MS2 run on La2GaGe in Fm-3m finished: calculated band gap = 0.0 eV